DFT results

We ran r2SCAN on the (110) surface of half-Heusler MgNiSb [F-43m] (no spin) and found that its surface energy per unit area is 1.10 J m-2.
When Nb1 O4 W1 [#13] (transition: Néel) is calculated with HSE06 fit to orders, the molecular-field Néel point (HSE06 fit to ordered spin states) is 1113 K, the Weiss temperature θ from exchange constants fitted to HSE06 spin-configuration energies is -1139 K, the magnon bandwidth W from a fit to HSE06 energies of magnetic configurations is 194 meV and the spin-wave velocity vsw from exchange constants fitted to magnetic orders in HSE06 is 74.7 km s⁻¹.
When Cu2RuTe3 [Pca21] is calculated with r²SCAN+rVV10, the ρ_calc is 8.51 g/cm3, the ΔE vs. competing phases is 110 meV per atom, the cohesive energy per atom is 3.87 eV per atom and the N(EF) is 0.07 per eV per atom.
We ran r2SCAN on Pt4Ge [P4/mmm] and found that its enthalpy of formation is -0.19 eV per atom.